The etch step (*Ge)SiH2F → *GeF + SiH2(g) (SiH2 leaving) on (111)-oriented germanium in which every top surface atom carries one H atom (simulation box with 1.25 nm² in-plane area) was studied in r2SCAN+rVV10 (remark: other bonds change too; the saddle covers only part of the step), where its ZPE correction to the activation barrier equals -0.08 eV. Within rev-vdW-DF2, an ordered monolayer of the thiol C7H8S (R-SH → RS* + H*, R = benzyl, H* on a surface anion) on bare wurtzite ZnO(10-10) (2.39 molecules per nm², 2 per cell) (remark: not checked against measurements) is found to have an average reaction energy per adsorbate (uncoated surface and gas as reference, negative = favourable) of -2.42 eV and a reaction energy per unit area relative to the uncoated surface and gas-phase molecules (negative = favorable) of -5.8 eV/nm². Within HSE06, Zn on Al's site next to a vacancy of O in α-Al2O3 (space group R-3c) (charge +2, spin 1/2, about C1 symmetry, nucleus: O with 4 Al at 1.86 to 1.98 Å, 5.9 Å from the atom with the most spin) is found to have a site-projected net spin of p character (PAW sphere) of 0.024 electrons. the gas-phase ion-pair formation e⁻ + Pt(CO)2(NMe3) → Pt(CO)2⁻ + NMe3⁺ + e⁻ was studied in B2GP-PLYP-D3(BJ)//ωB97X-D3(BJ) (remark: not checked against measurements), where its Eth (thermochemical, 0 K) equals 7.59 eV. Within r2SCAN+rVV10, the reaction Si-H* + GaEt3 → Si-Et* + GaHEt2 (ligand's swap with surface hydrogen) on Si(100)-(2×1), with one H on each dimer atom (1.18 nm² cell) (remark: its k-points omit Γ, so the gap may be too wide) is found to have an ε_HOMO of the starting slab relative to the vacuum level of -5.25 eV, a slab ε_LUMO referenced to the vacuum level (before reaction) of -3.56 eV and a position of the slab's highest filled level on the vacuum scale following the reaction and release of any volatile product of -5.05 eV. F at the O position complexed with S at the O position in monoclinic hafnia (space group P2₁/c) (charge 0, spin 1/2, on the O site with 3 Hf at a mean 2.08 Å and the O site with 3 Hf at a mean 2.08 Å, about C1 symmetry, nucleus: Hf with 7 O at 2.04 to 2.27 Å, 5.61 Å from the atom with the most spin) was studied in HSE06 (remark: this charge is never the stable one), where its Voronoi atomic spin population ρ equals 0.005 electrons and its d contribution to the site's PAW-sphere spin magnetisation equals 0.005 electrons. I trapped at a vacancy of Ir in orthorhombic iridium monosilicide (space group Pnma) was studied in r2SCAN+rVV10 on rescaled r2SCAN geometries (remark: not checked against measurements; the lowest interstitial has a host atom off its site, which may take a high barrier to reach; the small cell strains the interstitial, raising its energy), where its base-10 logarithm of the number of vacancies per host atom needed to bind half of the iodine atoms at 100 °C equals -29.1, its base-10 logarithm of the number of vacancies per host atom needed to bind half of the iodine atoms at 400 °C equals -16.1 and its base-10 logarithm of the number of vacancies per host atom needed to bind half of the iodine atoms at 800 °C equals -10.1. The band of the rock of NH2 bonded to Si (one mode per cell) at the reacting site before the step N-HfCl2(NH2)* + NH3 → N-HfCl(NH2)2* + HCl (earlier: HfCl4 binds at N-H and loses Cl as HCl, then NH3 replaces the grafted group's Cl with NH2, releasing HCl) on β-Si₃N₄(0001) surface terminated with 6.0 NH₂ and 6.0 NH per nm² (computational cell 1.5 nm² in area) was studied in PBEsol (remark: such values missed their lab check in r2SCAN+rVV10; less sure, as it couples to atoms that were held), where its band position (harmonic approximation) equals 891 1/cm. Within B3LYP-D4/C-PCM, the first transition state in the aqueous oxidation of the Si-Si bond of SiH(OSiH3)2-SiH3 (a cluster model of silicon's native oxide) by H2O2 with F⁻ (3 further explicit waters, etchant at 1 mol/L, its parts already together, multistep oxidation; at this point: Si-O forms and H transfer) is found to have an internuclear distance of the scissile Si–Si bond to the leaving group of 2.355 angstrom, an absolute value of the imaginary frequency of 99 1/cm, a length of the forming Si–O bond of 2.016 angstrom and an angle of the bond being formed to the leaving-group bond of 86 deg. Within optB88-vdW//rev-vdW-DF2, the reaction HCOOH* → COOH* + H* on Ru(10-15) precovered with 1.8 (EtCp) per nm² (1.69 nm² cell) (remark: the same calculation in rev-vdW-DF2 missed its lab check on clean surfaces' barriers; an adsorbed state may be short-lived; the saddle is mainly another motion than the bond's breaking) is found to have an ETS − EIS, with the adsorbed reactant as initial state of 0.17 eV. The reaction Y-O + NH3 → Y-NH2 + H-O of one molecule with one Y-O bond in Y₂O₃ glass (for one 2.16 Å Y–O linkage taken as typical, its attacked Y having 6 bonds to O and its outgoing O bridging 4 Y at 87°, 100° and 105° to the linkage) was studied in r2SCAN+rVV10 (remark: barely checked against measurements; a learned potential made the glass; other bonds change too; probably about 0.2 eV too low, to judge by coupled cluster on molecules; the search is unsure in glasses with a metal; next to no barrier is left with zero-point energy; the attacked bond doesn't fully break), where its barrier height from the molecule's lowest-energy configuration adjacent to the bond equals 0.05 eV. Within r²SCAN, SnO₂ (P42/mnm) doped on the O site at an atomic ratio I/(I + O) = 1.04% (5.7×10²⁰ cm⁻³) (periodic neutral dopants, r2SCAN lattice of the undoped material, dopant site symmetry m, SOC not included) (remark: not checked against measurements; another form is close in energy, and other methods may prefer it) is found to have an Ev(doped) − Ev(undoped) for the lowest sublevel of the split edge of -0.088 eV, a spectral weight of the lowest VBM-derived level of 22 %, an energy of the second-lowest VBM-derived level in the doped crystal relative to the undoped VBM of -0.045 eV, a SW of the 2nd-lowest VBM sublevel of 56 %, a shift on doping of the third-lowest level of the split valence band edge of 0.179 eV and a third-lowest split VB-edge level spectral weight of 15 %.